Computed values

1. the gas-phase insertion TiI4 + SiH2 → Ti(SiH2I)I3: ωB97X-D3(BJ) Hirshfeld charge on Ti in the product 0.17 e, Hirshfeld charge on Si in the product 0.12 e
2. the gas-phase reaction Ti(N(CH3)2)4 + cyclo[CH2SiH2CH2SiH2] → Ti(CH2SiH2CH2SiH2N(CH3)2)(N(CH3)2)3, second reactant: a molecular model of a carbosilane ring of two Si; surface modeled: a low-k organosilicate: ωB97X-D3(BJ) Hirshfeld charge on Ti in the product 0.48 e, net atomic charge on the product's reaction-site Si from Hirshfeld population analysis 0.35 e